Calculated properties

Within LAK on r²SCAN geometries, an O atom (bonded to 1 In, 1 Ga and 2 Zn; 3.11 Å from the defect) at interstitial H (charge +1; as a hydroxyl; nearest metals In at 2.6 Å, Zn at 2.6 Å, In at 2.6 Å, Ga at 2.7 Å and Zn at 2.9 Å) in amorphous InGaZnO4 quenched at 3 K/ps (remark: such values missed their lab check; a learned potential made the glass; includes a lasting rearrangement of the glass) is found to have a ¹⁷O NMR quadrupolar coupling parameter C_Q of 2.01 MHz.
Within harmonic transition-state theory on rev-vdW-DF2, the reaction Ru(hfac)* + O* → Ru(CF3C(O)CC(CF3)O)* + OH* on Ru(0001) (hfac: hexafluoroacetylacetonate) (remark: this method missed its lab check on barriers; the barrier may be far too high, as the path may not begin at the reactant's lowest pose) is found to have a log10 of the forward reaction rate per site in s⁻¹ at unit coverages and 200 °C of -1.3, a log10 of the forward reaction rate per site in s⁻¹ at unit coverages and 300 °C of 1.3, a log10 of the forward reaction rate per site in s⁻¹ at unit coverages and 400 °C of 3.1 and a log10(k_rev/s⁻¹) at 300 °C, per site at unit coverages of 4.5.
RuO4 adsorbed on bare AlN(10-10) (coverage 1.08 per nm², intact) was studied in rev-vdW-DF2//r²SCAN+rVV10 (remark: not checked against measurements; partly dissociated, with a bond stretched by over 18%; the gap nearly closes, so it's sensitive to the cell and method), where its binding energy to the surface (negative if bound) equals -3.60 eV.
Within a collision-limit estimate on ωB97M(2)//PBE0-D3(BJ), the gas-phase reaction RuCpCl(CO)2 → RuCpCl(CO) + CO (remark: not checked against measurements) is found to have a maximum possible log10 k∞ at 200 °C, k∞ in s⁻¹ of 1.1, a maximum possible log10 k∞ at 300 °C, k∞ in s⁻¹ of 4.1 and a maximum possible log10 k∞ at 400 °C, k∞ in s⁻¹ of 6.1.
splitting of CH2C(C)CH2* into CH2CCH2* and C* on Al-terminated θ-CuAl2(001) was studied in harmonic transition-state theory on optB88-vdW//rev-vdW-DF2 (remark: the same calculation in rev-vdW-DF2 missed its lab check on barriers; the surface itself rearranges; the saddle has no imaginary mode on a rigid slab; a much lower path may exist), where its log10 of the forward rate constant in s⁻¹ at 200 °C equals -6.5, its log10 of the forward rate constant in s⁻¹ at 300 °C equals -3.0 and its log10 of the forward rate constant in s⁻¹ at 400 °C equals -0.6.
Within HSE06-D3(BJ)//r²SCAN+rVV10, the etch step *Zr + *OH + HBr(g) → *Zr-Br + H2O(g) (HBr turning OH into H2O) on hydroxylated monoclinic ZrO2(-111), with 2.3 terminal OH, 2.3 bridging OH and 2.3 H2O per nm² (1.33 nm² cell) (remark: not checked against measurements; no saddle was found) is found to have an overall energy barrier (largest increase from any state to a subsequent one, including desorption) of 1.09 eV.
Within transition-state theory on r²SCAN+rVV10, the reaction MoCl5 → MoCl4* + Cl* at a full inhibitor layer of methanethiol (bound by MeSH → CH3S* + ½ H2; 6.2 per nm²), less one molecule per cell, on TiN (100), bare (1.78 nm² cell, gas at 10 Pa) (remark: not checked against measurements; from a constrained structure, not a true saddle; other bonds change too; the rate leaves out the wait in a deeper state, so may be far too fast; the top may be a constrained point on the way into the layer; with estimated vibrations) is found to have a base-10 logarithm of the reverse rate coefficient in s⁻¹ at 400 °C of 5.5.
Within r²SCAN+rVV10, an S atom (bonded to 3 Rh of the surface) of reacted COS (split into CO (on Rh) and S (on Rh)) on clean Rh(111) (coverage 1.01 per nm²) (remark: other products may be lower) is found to have a d_min(S_ads–Rh_surf) of 2.24 Å, a longest adsorbate–surface S–Rh bond of 2.25 Å and a height above the topmost non-hydrogen atom of the adsorbate-free surface of 1.7 Å.
CNH on Si-terminated hexagonal MoSi2(10-11) was studied in r²SCAN+rVV10//rev-vdW-DF2 (remark: the same calculation in rev-vdW-DF2 missed its lab check), where its formation energy referenced to gas-phase CH4, NH3 and H2 equals 1.63 eV.
Within r²SCAN+rVV10, pseudomorphic osmium on vanadium (110) (2 monolayers) (remark: the slab's magnetism may be an artefact) is found to have a work function Φ of 5.48 eV, a shortest distance between the first layer and substrate V atoms of 2.57 Å, a mean Bader charge per first-layer atom of -0.38 e, a top-layer spin magnetic moment per atom (Hirshfeld, absolute value) of 0.00 μ_B and a d-band center of the topmost atomic layer (EF = 0) of -1.88 eV.
Within transition-state theory with Eckart tunneling on PBE0-D3(BJ)//ωB97X-D3(BJ), the homogeneous gas-phase silylation step Ga(CH3)3 + SiH4 → Ga(SiH3)(CH3)2 + CH4 (remark: not checked against measurements) is found to have a decadic logarithm of the reaction rate constant in cm³ per molecule per second at 100 °C in the high-pressure limit of -29.6, a decadic logarithm of the reaction rate constant in cm³ per molecule per second at 200 °C in the high-pressure limit of -26.1, a decadic logarithm of the reaction rate constant in cm³ per molecule per second at 300 °C in the high-pressure limit of -23.8 and a decadic logarithm of the reaction rate constant in cm³ per molecule per second at 400 °C in the high-pressure limit of -22.0.
a free-standing (001) film of 6 cation layers cut from β (C2/m) Ga2O3 (indexed on a 12.2 × 3.0 × 5.8 Å cell, at +2% biaxial strain, bare) was studied in r²SCAN+rVV10 (remark: not checked against measurements; the k-mesh can miss a band edge), where its ionisation energy I (mean of top and bottom faces) equals 8.11 eV, its electron affinity averaged over both surfaces equals 6.22 eV and its calculated electronic band gap (counting any surface states) equals 1.89 eV.